Computed values

We ran DFT-r2SCAN on AgH6IrRb2 [No. 164] and found that its distance to the next valence band is 0.00 eV.

When C18H22N4O6 [No. 2] is calculated with r²SCAN+rVV10, the distance to the next valence band is 0.11 eV.

When CsCuLu2S4 [No. 63] is calculated with DFT-r2SCAN, the distance to the next valence band is 0.00 eV.

When hexagonal Ga2S3 [P61] is calculated with DFT-r2SCAN, the distance to the next valence band is 0.17 eV.

When AgInSe3Zr [No. 11] is calculated with r²SCAN+rVV10, the distance to the next valence band is 0.42 eV.

We ran DFT-r2SCAN on MgTiIr2 [Fm-3m] and found that its distance to the next valence band is 0.00 eV.

We ran DFT-r2SCAN on La3NbO4S3 [Pna21] and found that its distance to the next valence band is 0.00 eV.

We ran r²SCAN+rVV10 on C2CdLi2O6 [No. 148] and found that its distance to the next valence band is 0.14 eV.

We ran r²SCAN+rVV10 on Rb2S4SrTh [No. 10] and found that its distance to the next valence band is 0.06 eV.

We ran r²SCAN+rVV10 on C9H11NO5S [P21] and found that its distance to the next valence band is 0.00 eV.

When Cu6TaTe8V [No. 115] is calculated with r²SCAN+rVV10, the distance to the next valence band is 0.00 eV.

When CuKTe [No. 194] is calculated with r²SCAN+rVV10, the distance to the next valence band is 0.00 eV.

When BrC7F4N [No. 33] is calculated with r²SCAN+rVV10, the distance to the next valence band is 0.00 eV.

We ran DFT-r2SCAN on DyScO2Se [P21/m] and found that its distance to the next valence band is 0.28 eV.

We ran DFT-r2SCAN on Br2Li5N [No. 71] and found that its distance to the next valence band is 0.00 eV.

We ran DFT-r2SCAN on soddyite (U2SiO8·2H2O) and found that its distance to the next valence band is 0.15 eV.

We ran DFT-r2SCAN on F6GeKTl [No. 149] and found that its distance to the next valence band is 1.00 eV.

When Ba2Be2CeP4 [No. 12] is calculated with DFT-r2SCAN, the distance to the next valence band is 0.26 eV.

We ran r²SCAN+rVV10 on Ba2CaSnTe4 [No. 10] and found that its distance to the next valence band is 0.54 eV.

When AgBe2F6Tl [No. 15] is calculated with DFT-r2SCAN, the distance to the next valence band is 0.00 eV.

When F2OTe [No. 4] is calculated with DFT-r2SCAN, the distance to the next valence band is 0.17 eV.

We ran r²SCAN+rVV10 on Br3Ga2Na [No. 139] and found that its distance to the next valence band is 0.17 eV.

When I3RhTe6 [No. 167] is calculated with r²SCAN+rVV10, the distance to the next valence band is 0.00 eV.

We ran r²SCAN+rVV10 on Ca3OTe2 [C2/c] and found that its distance to the next valence band is 0.00 eV.

When I2K [No. 139] is calculated with r²SCAN+rVV10, the distance to the next valence band is 0.04 eV.

We ran DFT-r2SCAN on B2Na2O6Sn [No. 148] and found that its distance to the next valence band is 0.09 eV.

We ran DFT-r2SCAN on F6In2Sr [No. 15] and found that its distance to the next valence band is 0.44 eV.

We ran r²SCAN+rVV10 on LiC5H3O2N4·2H2O [No. 1] and found that its distance to the next valence band is 1.43 eV.

When AcO2SbSe [No. 63] is calculated with DFT-r2SCAN, the distance to the next valence band is 0.00 eV.

When F6K2NaSc [No. 87] is calculated with DFT-r2SCAN, the distance to the next valence band is 0.00 eV.

We ran DFT-r2SCAN on Bi4Hf3Pt4 [No. 121] and found that its distance to the next valence band is 0.04 eV.

When C13H9BrN2 [No. 2] is calculated with r²SCAN+rVV10, the distance to the next valence band is 0.01 eV.